DFT results

## gas-phase dissociative electron attachment e⁻ + WCl5(OMe2) → WCl4(OMe2)⁻ + Cl
PBE0-D3(BJ)//ωB97X-D3(BJ) results
remark: not checked against measurements
thermochemical threshold at 0 K: 0.90 eV

## electron-induced loss of a singly charged bromine cation from gas-phase TaO2Br leaving neutral TaO2 and 2 free electrons
r²SCAN-D4//ωB97X-D3(BJ) results
remark: not checked against measurements
thermochemical threshold at 0 K: 15.78 eV

## the gas-phase ion-pair formation e⁻ + ReOCl → ReO⁺ + Cl⁻ + e⁻
r²SCAN-D4//ωB97X-D3(BJ) results
remark: not checked against measurements; a ground state's spin is unsure
thermochemical threshold at 0 K: 9.73 eV

## dissociative electron capture by Ni(OAc) in the gas phase to form Ni⁻ and OAc
B2GP-PLYP-D3(BJ)//ωB97X-D3(BJ) results
remark: not checked against measurements
thermochemical threshold at 0 K: 2.97 eV

## electron-induced loss of a singly charged fluorine cation from gas-phase TaF5(NH3) leaving neutral TaF4(NH3) and 2 free electrons
PBE0-D3(BJ)//ωB97X-D3(BJ) results
remark: not checked against measurements
thermochemical threshold at 0 K: 23.62 eV

## the gas-phase dissociative ionization e⁻ + AlCl(SH) → Al(SH)⁺ + Cl + 2 e⁻
r²SCAN-D4//ωB97X-D3(BJ) results
remark: not checked against measurements
thermochemical threshold at 0 K: 11.97 eV

## reaction SiCl3(NSi2H6)(g) + e⁻ → SiCl2(NSi2H6)(g) + Cl⁻(g)
r²SCAN-D4//ωB97X-D3(BJ) results
remark: not checked against measurements
thermochemical threshold at 0 K: 1.06 eV

## AlH⁻ formation from gaseous AlH(OH2) by electron-induced dipolar dissociation with loss of H2O⁺
B2GP-PLYP-D3(BJ)//ωB97X-D3(BJ) results
remark: not checked against measurements; a structure keeps a stray imaginary mode
thermochemical threshold at 0 K: 12.71 eV